Calculated properties

Formula; Case; Functional; Result
transition state in the aqueous oxidation of the Ge-Sn bond of GeH2(OH)-SnH3 (a cluster model of GeSn) by HO2⁻; "3 further explicit waters, etchant at 1 mol/L, one-step oxidation; at this point: Ge-O forms, Sn-O forms, Ge-Sn breaks, O-O breaks and H transfer"; B3LYP-D4/C-PCM; "Ge-Sn distance (bond to the leaving group) 2.838 Å; magnitude of the imaginary frequency 439 cm-1; Ge-O distance (forming bond) 1.908 Å; angle between the forming bond and the bond to the leaving group 66 degrees"
transition state in the aqueous oxidation of the Ge-Sn bond of GeH2(OH)-SnH3 (a cluster model of GeSn) by H2O2; "3 further explicit waters, etchant at 1 mol/L, one-step oxidation; at this point: Ge-O forms, Sn-O forms, Ge-Sn breaks, O-O breaks and 2 H transfers"; B3LYP-D4/C-PCM; "Ge-Sn distance (bond to the leaving group) 2.801 Å; magnitude of the imaginary frequency 558 cm-1; Ge-O distance (forming bond) 2.279 Å; angle between the forming bond and the bond to the leaving group 60 degrees"
fourth transition state in the aqueous cleavage of the Ge-Sn bond of GeF3-SnH3 (a cluster model of GeSn) by HF2⁻; "3 further explicit waters, etchant at 1 mol/L, associative path; at this point: H transfer"; B3LYP-D4/C-PCM; "Ge-Sn distance (bond to the leaving group) 4.593 Å; magnitude of the imaginary frequency 1304 cm-1"
third transition state for cleavage of the Ge–Sn bond in the GeSn cluster model GeF3-SnH3 by HF2⁻ in aqueous solution; "3 further explicit waters, etchant at 1 mol/L, associative path; at this point: Ge-Sn breaks"; B3LYP-D4/C-PCM; "Ge-Sn distance (bond to the leaving group) 4.046 Å; magnitude of the imaginary frequency 47 cm-1"
third transition state in the aqueous cleavage of the Ge-Sn bond of GeF3-SnH3 (a cluster model of GeSn) by F⁻; "3 further explicit waters, etchant at 1 mol/L, associative path; at this point: Ge-Sn breaks"; B3LYP-D4/C-PCM; "Ge-Sn distance (bond to the leaving group) 3.995 Å; magnitude of the imaginary frequency 50 cm-1"
TS1 structure for attack of HF on GeH2(OH)-SnH3 (a molecular model of GeSn) leading to Ge–Sn cleavage in water; "3 further explicit waters, etchant at 1 mol/L, associative path; at this point: Ge-F forms and 4 H transfers"; B3LYP-D4/C-PCM; "Ge-Sn distance (bond to the leaving group) 2.611 Å; magnitude of the imaginary frequency 368 cm-1; Ge-F distance (forming bond) 2.171 Å; angle between the forming bond and the bond to the leaving group 83 degrees"
TS1 for Ge–Sn bond cleavage in GeF3-SnH3 (GeSn cluster model) by aqueous HF2⁻; "3 further explicit waters, etchant at 1 mol/L, associative path; at this point: Ge-F forms and H transfer"; B3LYP-D4/C-PCM; "Ge-Sn distance (bond to the leaving group) 2.631 Å; magnitude of the imaginary frequency 48 cm-1; Ge-F distance (forming bond) 2.437 Å; angle between the forming bond and the bond to the leaving group 76 degrees"
third transition state in the aqueous oxidation of the Ge-Sn bond of GeF3-SnH3 (a cluster model of GeSn) by peracetic acid; "3 further explicit waters, etchant at 1 mol/L, multistep oxidation; at this point: H transfer"; B3LYP-D4/C-PCM; "Ge-Sn distance (bond to the leaving group) 7.012 Å; magnitude of the imaginary frequency 264 cm-1"
GeF3-SnH3 in an aqueous medium; initial state, bond at the dash not yet attacked; B3LYP-D4/C-PCM; Ge-Sn distance (bond to the leaving group) 2.672 Å
1st intermediate of aq. Ge-Sn cleavage by HF (GeF3-SnH3, cluster model for GeSn); "3 further explicit waters, etchant at 1 mol/L, associative path; at this point: adduct"; B3LYP-D4/C-PCM; "Ge-Sn distance (bond to the leaving group) 2.664 Å; Ge-O distance (new bond) 2.479 Å; angle between the new bond and the bond to the leaving group 82 degrees"
the first transition state in the aqueous cleavage of the Ge-Sn bond of GeH3-SnH3 (a cluster model of GeSn) by HF; "3 further explicit waters, etchant at 1 mol/L, direct path with no adduct; at this point: Ge-F forms, Ge-Sn breaks and 2 H transfers"; B3LYP-D4/C-PCM; "Ge-Sn distance (bond to the leaving group) 3.834 Å; magnitude of the imaginary frequency 126 cm-1; Ge-F distance (forming bond) 1.837 Å; angle between the forming bond and the bond to the leaving group 167 degrees"